DFT results

At the r2SCAN level, Hf4IrPt3Si4 (Pm) (NSP calculation) shows a volumetric mass density of 13.95 g/cm^3, an atomisation energy per atom of 6.85 eV atom⁻¹ and a density of states at the Fermi level of 0.373 per eV per atom.
At the PBE level, MgGa2Br4 (Fd-3m) shows a calculated direct gap Eg^dir of 2.93 eV.
At the r2SCAN level, Li3AlCrN4 (P-42m) shows a formation energy per atom of -0.6 eV atom⁻¹.
At the r2SCAN level, NaVMoO6 (Cm) shows a volumetric mass density of 3.81 g/cm^3, an energy relative to competing phases of 3 meV per atom and an atomisation energy per atom of 5.47 eV atom⁻¹.